DFT results

formula; space group; functional; remark; result
Cd₃ZnTe₄; #215; r2SCAN and r2SCAN+rVV10; signs depend on the cell's orientation; electrons' part of the Pockels coefficient (r41) -4.49 pm/V
GaTiSbO₆; #102; DFT (r2SCAN); signs depend on the cell's orientation; "electrons' part of the Pockels coefficient (r33) -0.39 pm/V; electrons' part of the Pockels coefficient (r51) 0.07 pm/V; electrons' part of the Pockels coefficient (r13) 0.08 pm/V"
Tl3TaSe4; I-43m; r2SCAN and r2SCAN+rVV10; signs depend on the cell's orientation; electrons' part of the Pockels coefficient (r41) -1.00 pm/V
Cu₂MgSiTeSe₃; #8; DFT (r2SCAN); signs depend on the cell's orientation; "electrons' part of the Pockels coefficient (r51) -2.45 pm/V; electrons' part of the Pockels coefficient (r13) -2.69 pm/V; electrons' part of the Pockels coefficient (r42) 1.39 pm/V; electrons' part of the Pockels coefficient (r23) 1.56 pm/V; electrons' part of the Pockels coefficient (r53) -0.75 pm/V; electrons' part of the Pockels coefficient (r31) -0.68 pm/V"